{"formula": "zinc blende ZnSe", "sg": "No. 216", "xc": "r2SCAN", "net magnetic moment μ [μ_B/atom]": 0.00}
{"formula": "Mg3BN3", "sg": "P4/mmm", "xc": "r2SCAN", "net magnetic moment μ [μ_B/atom]": 0.00}
{"formula": "Sc3Ge2Se3", "sg": "I4/mmm", "xc": "PBEsol", "net magnetic moment μ [μ_B/atom]": 0.00}
{"formula": "Co2Fe3Se13", "sg": "P21/m", "xc": "r2SCAN", "net magnetic moment μ [μ_B/atom]": 0.00}
{"formula": "Rb7Th2Se9", "sg": "P2/m", "xc": "r2SCAN", "net magnetic moment μ [μ_B/atom]": 0.00}
{"formula": "monoclinic silver antimony sulfide", "sg": "No. 15", "xc": "r2SCAN+rVV10", "net magnetic moment μ [μ_B/atom]": 0.00}
{"formula": "gallium vanadate", "sg": "No. 20", "xc": "r2SCAN+U", "net magnetic moment μ [μ_B/atom]": 0.00}
{"formula": "thallium cadmium zinc telluride (Tl8Cd3Zn9Te16)", "sg": "No. 1", "xc": "r2SCAN", "net magnetic moment μ [μ_B/atom]": 0.00}